Computed values

compound & space group & method & volume [Å³ per atom] \\
\hline
orthorhombic CeYS$_3$ & Pnma & DFT-r2SCAN & 23 \\
tetragonal Pd$_5$HgAs & P4/mmm & DFT-r2SCAN & 16 \\